SevenNet-0 (machine-learned potential) run on Y3InPN3 (P4/mmm) finished: G_VRH = 65.66 GPa, polycrystalline Young's modulus (Hill) = 165.2 GPa, highest Γ-point phonon frequency of the simulation cell = 377.7 1/cm, ν (Hill average) = 0.258, isotropic aggregate VP = 5.988 km/s, transverse sound velocity vt of the polycrystalline aggregate = 3.422 km/s
DFT (PBEsol) run on Pt10TlInAsP (Pmm2) finished: formation energy from the elements = -0.30 eV/atom
DFT (PBE) run on rubidium thallium oxide RbTlO (P4/nmm), (100)-oriented surface, 12.7 Å film finished: IP = 3.39 eV
DFT (PBE) run on BiSeCl (Pnma), (001) surface, 15.6 Å film finished: surface energy = 0.07 J m-2
PET-MAD-S 1.6 (machine-learned potential) run on titanium phosphide TiP (P63/mmc), (11-20)-oriented surface, 6.9 Å film finished: surface energy = 1.73 J m-2
DFT (PBEsol) run on lead tin telluride Pb4SnTe5 (R-3m), (11-20)-oriented surface, 9.1 Å film (remark: doubtful: two programs disagree under PBEsol) finished: calculated smallest direct gap = 0.727 eV; vs experimental value: Pb0.8Sn0.2Te (alloy, Fm-3m): band gap = 0.21 eV (300 K, p-type, near-surface region, from extrapolation of capacitance curve, electrolyte capacitance-voltage)
DFT (PBEsol) run on Y2Al2GeSi (Amm2), (010)-oriented surface, 6.0 Å film finished: surface energy = 1.40 J m-2
PET-OMat-S (machine-learned potential) run on scandium indium nitride Sc3In2N5 (C2/m), neutral antisite indium on the scandium sublattice (In_Sc) (site 2 of 2), 30-atom cell, from the pure elements finished: defect formation enthalpy ΔHf = 4.58 eV
rev-vdW-DF2 run on BN (P-6m2), neutral native nitrogen interstitial (N_i), 48-atom cell finished: M_tot per cell = 1 Bohr magnetons, maximum site-projected spin moment = 0.135 Bohr magnetons
DFT (PBEsol) run on indium aluminum arsenide In2AlAs3 (Imm2) finished: cell length a = 4.204 angstrom, b lattice parameter = 12.59 angstrom, c-axis length = 5.935 angstrom, calculated density = 5.088 g cm⁻³, nearest-neighbor distance averaged over all atoms = 2.515 angstrom, shortest interatomic distance = 2.455 angstrom
DFT (PBEsol) run on D022-ordered CrNi3, (100)-oriented surface, 6.9 Å film (remark: not the ground state) finished: magnetic moment per atom = 0.37 Bohr magnetons per atom
vdW-DF-cx run on intermetallic CaBi2, thin (001)-oriented layer, about 9 Å thick, with Ba for the outermost Ca finished: electron work function = 2.82 eV